crystal, case, functional, remark, q_IAO(Ga) in the ground state [e]
SiO2 on the polar faces of GaN, Ga atom (bonded to 1 F at 1.77 Å and 3 N at 1.93 to 1.96 Å; bonded to the added F; 0.8 Å into the GaN from the interface at the Ga face (0001) of GaN) at an O vacancy with added 2 F (charge 0; 0.9 Å into the amorphous SiO2 from the interface at the Ga face (0001) of GaN) in a stack, HSE06, one small model of the interface, 1.00
Al2O3 on GaN(0001), "Ga atom (bonded to 2 N at 1.97 to 2.00 Å, 1 O at 2.19 Å and 1 Al at 2.52 Å; 2.1 Å from the defect's centre; 0.6 Å into the GaN from the interface at the Ga face (0001) of GaN) at an N vacancy (charge +1; 1.5 Å into the GaN from the interface at the Ga face (0001) of GaN) in a stack", HSE06, one small model of the interface; the glass has partly ordered; includes a wider rearrangement of the stack; atoms move off their sites, 0.48
AlAs coherently grown on (001)-oriented GaAs, Ga atom (bonded to 4 As at 2.46 Å; 7.8 Å into the GaAs from the interface) in a stack, HSE06, one small model of the interface, 0.08
Al₂SiO₅/GaN(0001), Ga atom (bonded to 3 N at 1.90 to 1.94 Å and 1 S at 2.25 Å; bonded to the added S; 1.6 Å into the GaN from the interface at the N face (000-1) of GaN) at an N dangling bond (backed by three Ga) with S in place of the N (charge 0; 0.6 Å into the GaN from the interface at the N face (000-1) of GaN) in a stack, HSE06, one small model of the interface, 0.74
a-Al₂O₃ on a-In₃GaZn₂O₈, Ga atom (bonded to 4 O at 1.85 to 1.92 Å; 4.8 Å from the defect's centre; 1.2 Å into the amorphous In3GaZn2O8 from the interface) at an O vacancy with added H (charge +3; 1.2 Å into the amorphous In3GaZn2O8 from the interface) in a stack, HSE06, one small model of the interface; includes a wider rearrangement of the stack; atoms move off their sites; the passivant doesn't stay bonded at the defect, 1.05
pseudomorphic Al0.25Ga0.75N on GaN(0001), Ga atom (bonded to 3 N at 1.86 to 1.87 Å; 2.4 Å from the defect's centre; 6.0 Å into the GaN from the interface at the Ga face (0001) of GaN) at an N vacancy (charge +3; 6.2 Å into the GaN from the interface at the N face (000-1) of GaN) in a stack, HSE06, one small model of the interface; the alloy is an ordered stand-in, 0.89